First-principles data

When TiN(100) with I in place of one Ti atom 4.2 Å below the surface is calculated with rev-vdW-DF2, the z(I) − z(top atoms of clean surface) is -3.78 Å, the displacement Δr of I from its nominal lattice site is 0.47 Å, the distance from the iodine atom to its nearest nitrogen neighbor is 2.33 Å, the distance from the iodine atom to its nearest titanium neighbor is 2.63 Å, the net Bader charge of I is 0.45 e and the largest atomic displacement in the host lattice is 0.73 Å.